Computed values

Within LDA, Zn incorporated on the Ga sublattice (Zn_Ga) in ordered In0.5Ga0.5Se (P-3m1) (doped at 1 in 8, biaxially strained by -1.2% in the (0001) plane) (remark: doubtful: it includes the strain energy of another functional's geometry) is found to have a substitution energy of 0.5 eV. Within PBE, a (100)-oriented surface of theta-Al2O3 (slab thickness = 17.2 Å) is found to have an electron affinity of 2.5 eV. Measurements on Al2O3 (phase not stated) find an electron affinity of 1 eV. A (110)-oriented surface of chalcopyrite AgInSe2 (slab thickness = 6.6 Å) was studied in LDA, where its surface energy equals 0.4 J/m². Co incorporated on the Ti sublattice (Co_Ti) in O3-NaO2Ti (R-3m) (substitution level 1/7) was studied in LDA (remark: doubtful), where its spin polarisation near the Fermi level equals 26.11 %, its net spin moment of the cell equals 5.243 μB and its largest spin moment on one atom equals 2.030 μB. A neutral Se monovacancy (V_Se) in SeTi (P63/mmc) (supercell of 36 atoms, under titanium-rich conditions) was studied in r2SCAN (remark: doubtful: it includes the strain energy of another functional's geometry), where its defect formation energy equals 1.6 eV. The (100) surface of Zr3Ga2 (P4/mbm) (14.5 Å film) was studied in PBEsol, where its density of states within about 0.2 eV of the Fermi level equals 1.205 states/eV per atom. A (110)-oriented surface of half-Heusler BiCePd (slab thickness = 12.1 Å) was studied in PBE, where its surface energy equals 0.9 J/m². Within LDA, the (110) surface of MnRh (Pm-3m) (16.7 Å film) is found to have a mean distance to the nearest neighbour of 2.523 Å, a distance between the film's outermost nuclei of 14.73 Å and a shortest distance between two atoms of 2.440 Å.